Simulation summary

ordered Rb0.8Na0.2I (R-3m)
functional: r²SCAN+rVV10
energy above hull: 13 meV/atom
cohesive energy: 2.82 eV/atom
density: 3.67 g/cm³
formation energy with spin-orbit coupling: -1.636 eV/atom

Mg3ZnS4 (P-43m)
functional: r²SCAN + SOC
valence split off energy: 0.073 eV
valence spin splitting: 0.00 meV
conduction spin splitting: 0.00 meV

Ir7Cr3 (C2/m)
functional: r2SCAN
mean Bader basin volume (Cr): 9.0 Å³
mean Bader basin volume (Ir): 15.8 Å³

Mn2NiBi3O9 (C2/c)
functional: r²SCAN+U
calculated band gap with spin-orbit coupling: 0.00 eV